First-principles data

[Pt(NO3)(OH)(H2O)2] in aqueous solution, square planar, singlet, ligand bound by 1 O; ligand, in any protonation state: nitrate
functional: B3LYP-D4/C-PCM with no outer waters
highest harmonic wavenumber: 3777 cm-1